First-principles data

organosilicate glass (SiCOH) with one methyl group to three Si (modelled as Si30C10O55H30), reaction Si-CH3 + H2S → Si-SH + CH4 of one molecule with one Si-CH3 bond, at one 1.83 Å bond picked as typical, with the attacked Si bonded to 3 O and 1 C, and the leaving C to 3 H and 1 Si at angles of 110°, 111° and 112° to the bond, in the product | r²SCAN+rVV10 (remark: the glass is a bond-switching model) | distance of the molecule's sulfur atom from the attacked silicon atom: 2.11 Å